Computed values

| formula | symmetry | system | functional | remark | EA [eV] | observed |
|---|---|---|---|---|---|---|
| HfSiC2 | No. 156 | (11-20) surface plane, 8.2 Å thick | DFT (PBEsol) | - | 3.23 | - |
| LiBiBr4 | No. 12 | 2D slab, 1 ML | HSE06@PBE | - | 4.20 | - |
| beta-Sn3N4 | - | (0001) surface plane, 6.9 Å thick | DFT (r2SCAN) | - | 5.44 | - |
| ScInN2 | - | film with its surfaces parallel to the (010) planes, thickness of about 9 Å, with substitution of the outermost Sc by Ga | DFT (PBE) | - | 4.31 | - |
| W2S3Se | No. 8 | 2D slab, thickness of 3 layers | DFT-LDA | doubtful | 3.83 | - |
| TiO2(B) | C2/m | (100) surface, 11.8 Å film | DFT (PBE) | - | 4.66 | TiO2 (phase not stated): electron affinity 4 eV |
| GaAl3O6 | R-3 | (11-20) surface, 7.3 Å film | DFT (PBE) | - | 4.20 | - |
| SnSiO4 | No. 7 | (010) surface plane, 5.3 Å thick | DFT (PBEsol) | - | 5.58 | - |
| PbFCl-type ZrOS | - | (100) surface plane, 9.0 Å thick | DFT (PBE) | - | 4.34 | - |
| Bi2O2Te | No. 139 | (100) surface plane, 3.9 Å thick | DFT (PBE) | - | 3.61 | - |
| 1T-SnSe2 | P-3m1 | sheet, 5 layers | PBE0@PBE | - | 4.86 | SnSe2 (P-3m1): electron affinity 5.18 eV (n-type) |
| Pb4S2SeTe | No. 160 | (11-20) surface plane, 4.4 Å thick | r2SCAN0 | - | 2.72 | - |
| PbAs2O6 | No. 162 | (11-20) surface plane, 10.0 Å thick | DFT (PBE) | - | 4.47 | - |
| AlNO4 | No. 4 | (001) surface plane, 7.9 Å thick | PW91 | - | 6.51 | - |
| Si2GeSn | No. 160 | (11-20) surface plane, d_slab = 4.1 Å, hydrogen termination | DFT (PBEsol) | - | 3.15 | - |
| PbSnS2 | No. 38 | (010) surface plane, 10.3 Å thick | HSE06@PBE | - | 3.71 | - |
| Pb5Se3Te2 | No. 12 | (100) surface plane, 12.7 Å thick | DFT (PBEsol) | - | 3.92 | - |
| Ga2AlP2As | No. 8 | (010) surface plane, 3.9 Å thick | DFT (PBEsol) | - | 3.80 | - |
| InGa2Sb3 | No. 44 | (100) surface plane, 8.8 Å thick | DFT (PBEsol) | - | 3.98 | - |
| baddeleyite-type HfO2 | - | (010) surface plane, 5.2 Å thick | DFT (PBEsol) | - | 1.85 | HfO2 (phase not stated): electron affinity 2.5 eV |
| SiO2 | Pna21 | (010) surface, 10.6 Å film | DFT (r2SCAN) | - | 4.01 | SiO2 (amorphous): electron affinity 0.9 eV (298 K) |
| SrFe2As2 | I4/mmm | (100) surface, 4.0 Å film | DFT (r2SCAN) | doubtful | 4.34 | - |
| WMoS2Te2 | - | 2D slab, biaxial strain ε∥ = +2.4% | optB86b-vdW | - | 4.15 | - |
| ScN | - | film with its surfaces parallel to the (001) planes, thickness: approx. 9 Å | HSEsol | - | 3.11 | - |
| Ta3N5 | No. 63 | (010) surface plane, 10.2 Å thick | WC | - | 4.72 | - |
| 4H-SnS2 | No. 186 | 2D slab, thickness of 2 layers | PBE+D3 | - | 5.66 | SnS2 (P-3m1): electron affinity 4.16 eV (single crystal, 300 K, slight surface contamination, possible band bending, XPS and IPES) |
| CdSe | No. 194 | (11-20) surface plane, 8.1 Å thick | DFT (PBE) | - | 4.93 | CdSe (wurtzite, P63mc): electron affinity 4.95 eV (300 K) |
| SiC | No. 166 | (11-20) surface plane, 10.8 Å thick | hybrid DFT (HSE06) | doubtful: the step to a band edge, which was taken from another method's bands, may not hold here | 4.91 | SiC (4H, P63mc): electron affinity 3.2 eV |
| MgCdS2 | No. 156 | (11-20) surface plane, 6.1 Å thick | PBE0@PBE | - | 2.98 | - |
| CsCNO | No. 62 | (010) surface plane, 9.6 Å thick | DFT (PBE) | - | 1.14 | - |
| MgZnO2 | - | film with its surfaces parallel to the (001) planes, thickness: approx. 11 Å | DFT (PBEsol) | - | 3.12 | - |
| Al4P2AsSb | No. 8 | (010) surface plane, 10.1 Å thick | DFT (PBE) | - | 4.52 | - |